Calculated properties

InGaZnO4 (space group P2/m), complex formed by magnesium on the zinc site and a fluorine interstitial defect (Mg_Zn–F_i), Ga and Zn ordered in rows, charge 0, spin 1/2, about C1 symmetry, nucleus: In with 6 O at 2.16 to 2.23 Å, 5.09 Å from the atom with the most spin
functional: DD-PBE0 on HSE06 geometries
remark: a lower, rearranged state exists
quadrupole coupling eQVzz/h of ¹¹⁵In: 193 MHz
net spin on the atom (in its Voronoi cell): -0.001 electrons

α-cristobalite SiO2(101) with 2.4 OSiMe3 and 2.4 OH per nm², surface O atom (bonded to H and Si, and to Zr of the adsorbate; 3.4 Å below the adsorbate-free surface's top heavy atom) beside intact adsorbed ZrCl4, coverage 0.61 per nm²
functional: PBEsol ΔSCF on r²SCAN+rVV10 geometries
remark: its lab check passed, but had no case like this; one of several forms of this termination
core-level O 1s binding energy (from the vacuum level of the adsorbate-free surface, calibrated to one measured line): 538.67 eV
core-level O 1s binding-energy shift (relative to the substrate's own line): 1.44 eV

TaN/a-Al2O3/TaN metal–insulator–metal (MIM) stack with (001) electrode faces
functional: PBEsol
remark: one small model of the interface
number of Bader electrons gained by the electrode per interface area: -0.31 per nm²

amorphous HfO2 film surface with an areal OH density of 6.7/nm², reaction O-H* + HfI4 → O-HfI3* + HI at a full inhibitor layer of aniline (bound by aniline + OH* → C6H6N* + H2O; 4.2 per nm²), less one molecule per cell,, supercell area of 1.19 nm²
functional: r²SCAN+rVV10
remark: one patch of a glass that a learned potential made
Bader charge of the reacting H atom at the transition state: 0.13 e
Bader charge of the reacting Hf atom at the transition state: 2.28 e
Bader charge of the reacting I atom at the transition state: -0.11 e

P42/nmc-phase Hf0.5Zr0.5O2 with 6.25% Al and 6.25% Ga cation substitution, compensated by vacancies on 3.12% of the O sites, cell and ions relaxed to zero stress, single Hf14Zr14Al2Ga2O62 SQS cell
functional: r²SCAN+rVV10
remark: this method missed its lab check; the tetragonal cell is distorted, and is tetragonal only on average
mean static permittivity (at fixed strain): 29.1
lowest principal static permittivity (at fixed strain): 18.6
middle principal static permittivity (at fixed strain): 27.7
highest principal static permittivity (at fixed strain): 41.0

hydrogenated a-SiC containing 42 atom % H (Si40C44H60 supercell), reaction Si-Si + H2O → Si-OH + H-Si of one molecule with one Si-Si bond, lowest among the bonds of this kind examined
functional: r²SCAN on r²SCAN+rVV10 geometries
remark: barely checked against measurements; the glass is a bond-switching model; probably about 0.2 eV too low, to judge by coupled cluster on molecules
transition-state energy (relative to the free gas and the empty glass): 1.47 eV

Si, substitutional tin (SnSi), neutral charge state, defect density 1×10²⁰ cm⁻³
functional: HSE06 (partly with r²SCAN force constants) + T-matrix and Boltzmann transport
remark: the same calculation in r2SCAN missed its lab check
reduction of the lattice thermal conductivity at 300 K: 55 %
added thermal resistivity at 300 K: 6.9 m K/kW

amorphous oxide with a metal composition of In:Ga:Zn = 2:2:1, O atom (bonded to 1 In and 2 Ga; 2.62 Å from the defect) at interstitial H (charge +1; as a hydroxyl; nearest metals Ga at 2.3 Å, Ga at 2.5 Å, Ga at 2.5 Å, In at 2.6 Å and Zn at 3.0 Å)
functional: LAK on r²SCAN geometries
remark: such values missed their lab check; a learned potential made the glass; the sign means little, as η is near 1
quadrupole coupling C_Q of ¹⁷O: -4.42 MHz

gas-phase reaction BiCl2(OtBu) → BiCl2 + OtBu
functional: PBE0-D3(BJ)
Bi-O distance to the leaving ligand in the reactant: 2.020 Å
total Wiberg-Mayer bond order to the leaving ligand: 0.82
relaxed force constant of the bond that breaks: 293 N/m
Bader charge on the leaving ligand in the reactant: -0.55 e
electronic dissociation energy to unrelaxed fragments: 280 kJ/mol

Pca2_1 ZrO2 (011) slab in vacuum (6 cation layers), P along [001], double-sided H2O adsorption (3 per face) with 1 H⁺ removed at P+ and re-adsorbed at P−, all per 38 Å² cell
functional: one-shot HSE06 on r²SCAN+rVV10 orbitals and geometries
remark: not checked against measurements; sensitive to the arrangement of H; the k-mesh can miss a band edge
ionisation energy (polarization's positive face): 7.24 eV
ionisation energy (polarization's negative face): 6.95 eV
electron affinity (polarization's positive face): 1.50 eV
electron affinity (polarization's negative face): 1.21 eV
theoretical band gap (counting any surface states): 5.74 eV

gaseous W(SiMe3)F5
functional: PBE0-D3(BJ)
dipole moment: 3.10 D
HOMO energy: -7.75 eV
theoretical HOMO-LUMO gap: 4.29 eV
zero-point energy: 324.3 kJ/mol
standard entropy at 298 K: 516 J/(mol K)
harmonic wavenumber of the strongest infrared band: 858 cm-1

N diffusion in bulk hcp Ru
functional: r2SCAN
remark: this method missed its lab check
migration barrier of the interstitial N: 1.01 eV